Simulation summary

compound; space group; system; method; remark; result
the reaction SiH3CH3* → SiH2CH3* + H* on Ni/Si-terminated NiSi(111) precovered with 1.3 iPr-amd per nm²; -; 1.54 nm² cell, iPr-amd: N,N'-diisopropylacetamidinate; harmonic transition-state theory on r²SCAN+rVV10//rev-vdW-DF2; "the same calculation in rev-vdW-DF2 missed its lab check on clean surfaces' barriers; an adsorbed state may be short-lived; only an estimate, as no saddle converged"; "log10 kf(200 °C) in s⁻¹ 11.5; log10 kf(300 °C) in s⁻¹ 11.5; log10 kf(400 °C) in s⁻¹ 11.5"
H-precovered 4H-SiC(000-1) surface with bilayer steps, bare only where the reaction needs open sites; -; "reaction BH2* → BH* + H* (decomposition of an adsorbed fragment; the group's H moves to a surface Si atom that is two bonds from its site) at two neighbouring atoms of a step's edge (Si-BH2 and bare Si), 2.62 nm² cell"; r²SCAN+rVV10; -; "d(H–Si) at the TS (bond formed) 1.58 angstrom; transition-state interatomic distance of the B–H bond broken in the reaction 1.93 angstrom; lower limit of the transition-state imaginary frequency 308 cm-1"
monoclinic ZrO2; P21/c; Sc on Zr's site; r²SCAN; -; "Bader charge of the Sc atom in charge state +1 2.12 e; Bader charge of the Sc atom in charge state -1 2.12 e"
heavily doped InAs (F-43m) with 1.56% substitution of In by Sc ([Sc] = 2.8×10²⁰ cm⁻³); -; periodic array of neutral dopants, at the undoped r2SCAN+rVV10 lattice, no spin-orbit coupling; r²SCAN; the same calculation in HSE06 missed its lab check; calculated dopant-induced band-gap change ΔEg between host-derived band edges 0.082 eV
AlN(0001) with 0.75 F per top-layer Al atom; -; "surface Al atom (bonded to 3 N, and to C of the adsorbate; 1.9 Å below the adsorbate-free surface's top heavy atom) beside intact adsorbed SiMe3(NMe2), coverage 1.00 per nm²"; HSE06 ΔSCF on r²SCAN+rVV10 geometries; "its lab check passed, but had no case like this; the slab has an unscreened polarization field; the slab's own field lowers the top's lines by roughly 0.55 eV against the substrate's; its calibration, in a metal, may not carry over; a bond of the surface opens"; Al 2p3/2 BE (vs. E_vac of the adsorbate-free surface, one-point calibration to experiment) 80.39 eV
C dangling bond (backed by three C, a C on a Si site of the top layer) with added CH3 near the interface of SiO2 on the polar faces of 4H-SiC (model 4); -; 1.1 Å into the 4H-SiC from interface 1, the Si face, (0001), of 4H-SiC against SiO2; r²SCAN; "one site in one model; the site was built around H, so may be tight; a lower structure may be missing; its depth differs with its charge; not checked against measurements"; "passivation reaction energy (negative if exothermic) exchanging atoms with graphite and H2 molecules (Fermi level at mid-gap of 4H-SiC) -1.60 eV; reaction energy for defect + CH4 → passivated defect + 1/2 H2 (negative if exothermic), Fermi level at midgap of 4H-SiC -0.36 eV"
cubic Y2O3; -; Cl_{O} center, charge -1, spin 1, about C1 symmetry, nucleus: Y with 6 O at 2.23 to 2.37 Å, 3.53 Å from the atom with the most spin, mean of 2 alike; HSE; "hardly checked against measurements for such a metal; the orbital term is left out, and may be large; the isotropic part lacks core polarization"; "A_iso(⁸⁹Y) -12.6 MHz; axial component b of the ⁸⁹Y hyperfine tensor (where A∥ = a + 2b) -1.64 MHz"
second intermediate in the aqueous oxidation of the Si-Ge bond of Si(GeH3)(OH)F-GeH3 (a cluster model of SiGe) by HO2⁻; -; "3 further explicit waters, etchant at 1 mol/L, multistep oxidation; at this point: with the bond broken and a new group on the center"; B3LYP-D4/C-PCM; -; internuclear distance of the scissile Si–Ge bond to the leaving group 5.495 angstrom
hexagonal GeO2; -; v_{O} center, net spin 0 μB at charge +2 and 1 μB at charge +1; HISS; "one charge is never the lowest (negative U); an unsure charge correction; from an extrapolated curve; such values missed their lab check"; reorganisation energy λ for q = +1, starting at the q = +2 equilibrium geometry 5.33 eV
gaseous IrCp(PH3); -; name: (cyclopentadienyl)(phosphine)iridium; binary-encounter-Bethe (BEB) theory on G0W0 levels//ωB97X-D3(BJ); not checked against measurements; "peak electron-impact total ionization cross section (TICS) 26.5 Å²; electron ionization (EI) cross-section peak energy 66 eV"
cubic Cu; #225; adsorbed P* on the (111) facet, unreconstructed, with the B step (close-packed, with a triangular microfacet), on the vicinal (332) surface with terraces 11.7 Å wide, one P per 7.6 Å of step, with P at the step, in an fcc hollow, bonded to 1 Cu of the terrace and 2 Cu of the step's edge; GGA-PBEsol; "not checked against measurements; on a coarse k-mesh; may be a saddle"; energy relative to the most stable step site 0.81 eV
BaTiO3 crystallized in a perovskite lattice; -; (001) film clamped to the lattice of LaNiO3, space group P4mm; DFT-LDA; not checked against measurements; "total-energy difference (strained minus stress-free cell) 250.5 meV per formula unit; average in-plane stress (tensile positive) -13.1 GPa; applied in-plane strain ε∥ (biaxial, tensile > 0) -4.79 %"
low-density non-crystalline InGaZnO4 (mass density 4.75 g/cm³); -; "O atom (neighbours Ga at 1.94 Å (which has 4 O), Zn at 2.00 Å (4 O), In at 2.17 Å (5 O), In at 2.25 Å (5 O); 1.8 Å from the defect) at an O vacancy (charge +2; the missing O was bonded to 2 In and 1 Ga; nearest metals Ga at 1.7 Å, In at 2.5 Å, In at 2.7 Å, Zn at 3.1 Å and In at 3.4 Å)"; r²SCAN with a full core hole; "such values missed their lab check; a learned potential made the glass"; "O K-edge absorption onset shift relative to the same atom without the defect 0.48 eV; O K-edge XANES centroid shift (same atom, with defect minus without) 0.25 eV"
gallium zinc oxide (amorphous, 1 Ga per 2 Zn); -; O atom (bonded to 1 Ga and 3 Zn at 1.88 to 2.06 Å), defect-free, quenched sample 6; r²SCAN with semicore states; "such values missed their lab check; a learned potential made the glass"; ¹⁷O QCC (C_Q) -2.03 MHz
4 layers of GaS stacked AbbA CaaC AbbA BaaB (anion sites in capitals); -; sites lettered from the bottom, anions in capitals; rev-vdW-DF2; "not checked against measurements; this method probably binds layers somewhat too strongly"; interlayer binding energy per van der Waals gap 15.85 meV Å⁻²
monoclinic Ga2O3; -; As_{Ga} center, on the Ga site with 4 O neighbours at a mean 1.84 Å, net spin 0 μB at charge +2 and 1 μB at charge +1; HSE; "one charge is never the lowest (negative U); the host also self-traps holes; such energies were too low in their lab check"; vertical luminescence energy for valence-band hole capture, initial defect charge +1 1.47 eV